Simulation summary

## free-standing rutile (P42/mnm) TiO<sub>2</sub>(100) slab with 6 cation layers, 2×2 lateral supercell (A = 54 Å²), top and bottom surfaces each carrying 3 HF
r²SCAN+rVV10 results
remark: not checked against measurements; these methods wrongly put other TiO2 phases below rutile
formation energy from bulk rutile (P42/mnm) and free HF molecules at 0 K: -54.1 meV per cation